transition-state theory on rev-vdW-DF2//r2SCAN+rVV10 (no better than guessing on published processes) run on natively oxidized Cu (modeled by Cu2O(100), 5.6 μ-OH/nm²) vs amorphous SiO2 (4.1 OH/nm²), initial uptake of MoCl5 after the inhibitor trimethoxy(propyl)silane (100 Pa; a layer with a one-molecule gap in each cell wherever it stays), 10 Pa precursor partial pressure (remark: this method missed its lab check on sticking probabilities; first steps on ideal surfaces, not a film's selectivity; one patch of a glass that a learned potential made; the slab has a lower form; this approach missed its lab check on selectivity; uptake on SiO2 may be too low; uptake on oxidised Cu may be too high) finished: log10 of the uptake rate on oxidised Cu over that on SiO2 (250 °C) = 2.0, log10 of the uptake rate on oxidised Cu over that on SiO2 (400 °C) = 2.5, log10 of the uptake rate on oxidised Cu over that on SiO2 (550 °C) = 2.8